First-principles data

Compound	Space group	Method	ω$_{LO}$,max [1/cm]
chalcopyrite magnesium silicon phosphide	-	r2SCAN meta-GGA	521
Sr(OH)Cl·4H$_2$O	P$\bar{1}$	r2SCAN and r2SCAN+rVV10	3717
Cu$_2$Mg$_7$O$_9$	P$\bar{1}$	r2SCAN and HSE06	722
BiB$_2$O$_4$F	P3$_2$	r2SCAN meta-GGA	1164
Cs$_3$PuO$_4$(OH)$_2$·3H$_2$O	C2/c	r2SCAN and HSE06	3716
Mg$_2$In$_2$S$_5$	P$\bar{3}$m1	r2SCAN and r2SCAN+rVV10	414
Cs$_2$B$_{12}$Br$_{12}$	R$\bar{3}$	r2SCAN and r2SCAN+rVV10	994
CaAgBiS$_3$	P2$_1$/m	r2SCAN meta-GGA	276